{"compound": "Li2SbNbO6", "space_group": "R-3, no. 148", "method": "DFT-PBE", "lowest optical phonon frequency at Γ (imaginary shown as negative) [cm⁻¹]": 103.2}
{"compound": "wurtzite lithium bromide", "method": "PBE+D3", "lowest optical phonon frequency at Γ (imaginary shown as negative) [cm⁻¹]": 42.67}
{"compound": "CsCl-type nickel monoaluminide", "system": "uniaxially strained by +2% along [111]", "method": "DFT-PBE", "lowest optical phonon frequency at Γ (imaginary shown as negative) [cm⁻¹]": 262.6}
{"compound": "Ti4VCN4", "space_group": "R3m, no. 160", "method": "SevenNet-l3i5 (machine-learned potential)", "lowest optical phonon frequency at Γ (imaginary shown as negative) [cm⁻¹]": 110.8}
{"compound": "wurtzite cadmium selenide", "space_group": "P6_3mc, no. 186", "method": "PBE+D3(BJ)", "lowest optical phonon frequency at Γ (imaginary shown as negative) [cm⁻¹]": 26.03}
{"compound": "HfNb7N8", "space_group": "Cmmm, no. 65", "method": "PET-OMAD-S (machine-learned potential)", "lowest optical phonon frequency at Γ (imaginary shown as negative) [cm⁻¹]": -204.3}
{"compound": "MgH2TeO5", "space_group": "C2/c, no. 15", "method": "SevenNet-l3i5 (machine-learned potential)", "lowest optical phonon frequency at Γ (imaginary shown as negative) [cm⁻¹]": 54.52}
{"compound": "Zn6S5Te", "space_group": "Cm, no. 8", "method": "Stillinger-Weber (force field)", "lowest optical phonon frequency at Γ (imaginary shown as negative) [cm⁻¹]": 71.94}
{"compound": "Sr2TaSnO6", "space_group": "P4/mmm, no. 123", "method": "MACE-MPA-0 (machine-learned potential)", "lowest optical phonon frequency at Γ (imaginary shown as negative) [cm⁻¹]": 11.60}
{"compound": "Ge2SnTiO6", "space_group": "Pmm2, no. 25", "method": "SevenNet-l3i5 (machine-learned potential)", "lowest optical phonon frequency at Γ (imaginary shown as negative) [cm⁻¹]": -132.1}
{"compound": "PdIr3Ge2Si2", "space_group": "Pm, no. 6", "method": "SevenNet-l3i5 (machine-learned potential)", "lowest optical phonon frequency at Γ (imaginary shown as negative) [cm⁻¹]": 69.61}
{"compound": "half-Heusler TiCoSb", "space_group": "F-43m", "system": "-1.2% uniaxial strain along [110]", "method": "DFT-PBEsol", "lowest optical phonon frequency at Γ (imaginary shown as negative) [cm⁻¹]": 237.2, "relative permittivity ε_r (electronic contribution, averaged over directions)": 19.78, "static refractive index n(0) averaged over directions": 4.447}
{"compound": "TiSi2C3", "space_group": "Cmc2_1, no. 36", "method": "DFT-PBEsol", "lowest optical phonon frequency at Γ (imaginary shown as negative) [cm⁻¹]": 212.2}
{"compound": "AuAsO2", "space_group": "R-3m, no. 166", "method": "MACE-MPA-0 (machine-learned potential)", "lowest optical phonon frequency at Γ (imaginary shown as negative) [cm⁻¹]": -161.6}
{"compound": "Cd2AsCl", "space_group": "P3m1, no. 156", "method": "PET-OMat-S (machine-learned potential)", "lowest optical phonon frequency at Γ (imaginary shown as negative) [cm⁻¹]": 28.69}
{"compound": "cubic BaCl2", "space_group": "Fm-3m", "method": "DFT-PBEsol", "lowest optical phonon frequency at Γ (imaginary shown as negative) [cm⁻¹]": 131.1, "relative permittivity ε_r (electronic contribution, averaged over directions)": 3.031}
{"compound": "AuNiSn2", "space_group": "R3, no. 146", "method": "PET-OMat-S (machine-learned potential)", "lowest optical phonon frequency at Γ (imaginary shown as negative) [cm⁻¹]": 49.83}
{"compound": "hexagonal close-packed zirconium", "system": "(10-10) in-plane biaxial strain of +3%, no out-of-plane cell relaxation", "method": "EAM (force field)", "lowest optical phonon frequency at Γ (imaginary shown as negative) [cm⁻¹]": 93.44}
{"compound": "ScInAl2N4", "space_group": "I-4", "system": "+2.4% uniaxial strain along [001]", "method": "DFT-PBEsol", "lowest optical phonon frequency at Γ (imaginary shown as negative) [cm⁻¹]": 180.9, "relative permittivity ε_r (electronic contribution, averaged over directions)": 6.035, "static refractive index n(0) averaged over directions": 2.457, "double refraction (n_e − n_o)": -0.051}
{"compound": "Sc2Se2Te", "space_group": "R3m, no. 160", "system": "(0001)-plane biaxial strain: -0.5%", "method": "PBE+D3(BJ)", "lowest optical phonon frequency at Γ (imaginary shown as negative) [cm⁻¹]": 63.25}
{"compound": "rubidium molybdate (Rb2MoO4)", "space_group": "Fd-3m, no. 227", "method": "PET-OMAD-S (machine-learned potential)", "lowest optical phonon frequency at Γ (imaginary shown as negative) [cm⁻¹]": 35.97}
{"compound": "scandium aluminate (ScAlO3)", "space_group": "C2/m, no. 12", "system": "(001)-plane biaxial strain: -1.6%", "method": "DFT-PBEsol", "lowest optical phonon frequency at Γ (imaginary shown as negative) [cm⁻¹]": 107.5, "relative permittivity ε_r (electronic contribution, averaged over directions)": 3.817, "static refractive index n(0) averaged over directions": 1.954}
{"compound": "1T-niobium diselenide", "system": "(0001)-plane biaxial strain: -1.5%", "method": "PBE+D3(BJ)", "lowest optical phonon frequency at Γ (imaginary shown as negative) [cm⁻¹]": 151.9}
{"compound": "GeBi2SeTe3", "space_group": "Imm2", "method": "DFT-PBE", "lowest optical phonon frequency at Γ (imaginary shown as negative) [cm⁻¹]": -66.47}